Calculated properties

Calculations on the Ca5CuO6(131) surface (C2/m, monoclinic) (Ca5CuO6 termination above Ca5CuO6) with r2SCAN yield an atom-projected moment m of the Cu atoms closest to the surface of 0.61 μ_B. Calculations on the Eu2Rh5B4(001) surface (Fmmm, orthorhombic) (half a plane of Rh termination above Eu) with r2SCAN yield an atom-projected moment m of the Eu atoms closest to the surface of 6.73 μ_B.